Computed values

Task: estimate the r2SCAN result for the (001) surface of AgPdRhO4 (Imma) (ending in Ag over 2 O).
Answer: work function φ 5.14 eV

Q: What does r2SCAN give for the (101) face of tetragonal YCu2Si2 (I4/mmm, no. 139) (Y termination above Cu)?
A: The work function φ is 2.45 eV.

Q: What does r2SCAN give for the (001) surface of LaRh2Bi2 (P21/m) (ending in Rh over 2 Bi)?
A: The work function φ is 4.35 eV.

Task: estimate the r2SCAN result for the (0001) surface of Tb5Si3B (P63/mcm) (ending in Tb3Si3 over Tb2B).
Answer: work function φ 3.67 eV

Task: estimate the r2SCAN result for the (110) surface of Tm2Mn3Si5 (P4/mnc) (ending in Tm over Si and Mn).
Answer: work function φ 3.71 eV

Q: What does r2SCAN give for the (110) face of orthorhombic Hf2ZrN (Cmmm, no. 65) (a half layer of Zr termination above Hf)?
A: The work function φ is 3.67 eV.

Task: estimate the r2SCAN result for the (10-11) face of hexagonal MnCu4In (P63mc, no. 186) (a half layer of Cu termination above 2 Cu and In).
Answer: work function φ 4.37 eV

Q: What does r2SCAN give for the (111) face of B2 CoAl (Pm-3m, no. 221) (a half layer of Co termination above Al)?
A: The work function φ is 4.43 eV.

Task: estimate the r2SCAN result for the (001) face of tetragonal FeSb2O6 (P42/mnm, no. 136) (FeO2 termination above SbO2).
Answer: work function φ 5.25 eV

Task: estimate the r2SCAN result for the (100) face of tetragonal Zr6CON (P42nm, no. 102) (3 Zr termination above CON).
Answer: work function φ 3.34 eV

Q: What does r2SCAN give for the (110) surface of La2Cu2In (P4/mbm) (ending in Cu over La2Cu2)?
A: The work function φ is 3.77 eV.

Task: estimate the r2SCAN result for the (110) face of orthorhombic Ti5Te (Cmmm, no. 65) (a half layer of Te termination above Ti).
Answer: work function φ 3.73 eV